Calculated properties

MoO2Cl2-then-SiH4 thermal ALD of MoSi2 on Mo/Si-terminated tetragonal MoSi2 (110), doses: 10 Pa for 2 s then 100 Pa for 10 s, with 5 s purges by a mean-field microkinetic model on RPBE//rev-vdW-DF2 (worse than guessing on published processes) (remark: this model missed its lab check; some by-products' volatility is assumed; no growth of MoSi2, with solid SiO2 favoured; that may be false, as this functional puts deposition too far uphill; the cycles swing, perhaps falsely, and their mean is taken) -> net per-cycle Mo growth at 400 °C 0.019 atoms/nm², net per-cycle Si growth at 400 °C 0.037 atoms/nm²
thermal ALD cycle MoBr4 → purge → Si2Cl6 → purge → H2 → purge for Mo5Si3 on the Si-terminated (110) surface of Mo5Si3, doses: 10 Pa for 2 s then 100 Pa for 10 s then 100 Pa for 10 s, with 5 s purges by a mean-field microkinetic model on optB88-vdW//rev-vdW-DF2 (worse than guessing on published processes) (remark: this model missed its lab check; growth from the precursor alone may be false; some by-products' volatility is assumed; no growth of Mo5Si3; that may be false, as this functional puts deposition too far uphill) -> net per-cycle Mo growth at 200 °C 0.00 atoms/nm², net per-cycle Si growth at 200 °C 0.00 atoms/nm², net per-cycle Mo growth at 300 °C 0.00 atoms/nm², net per-cycle Si growth at 300 °C 0.00 atoms/nm²
MoO2(acac)2/H2 thermal ALD process for Mo on Mo(321), doses: 10 Pa for 2 s then 100 Pa for 10 s, with 5 s purges, acac: acetylacetonate by a mean-field microkinetic model on optB88-vdW//rev-vdW-DF2 (worse than guessing on published processes) (remark: this model missed its lab check; every site acts as a step edge in the model; the precursor already loosens a ligand as it lands; the model has no sink for the precursor's carbon, so any that stays limits growth; saturation is unsure, as dense layers rebuild the surface; no growth of Mo, with solid MoC favoured; that may be false, as this functional puts deposition too far uphill) -> net per-cycle Mo growth at 100 °C 0.00 atoms/nm²
thermal ALD of Mo2N on Mo/N-terminated β-Mo2N(001) from Mo((CH3)3CN)2(N(CH3)2)2, then (CH3)3CNH2, doses: 10 Pa for 2 s then 100 Pa for 10 s, with 5 s purges by a mean-field microkinetic model on rev-vdW-DF2 (worse than guessing on published processes) (remark: this model missed its lab check; the model lacks some of a nitride's states, so a lack of growth may be false; the model has no sink for the precursor's carbon, so any that stays limits growth; saturation is unsure, as dense layers rebuild the surface; no growth of Mo2N, with solid C favoured; that may be false, as this functional puts deposition too far uphill) -> net per-cycle Mo growth at 400 °C 0.00 atoms/nm², net per-cycle N growth at 400 °C 0.00 atoms/nm²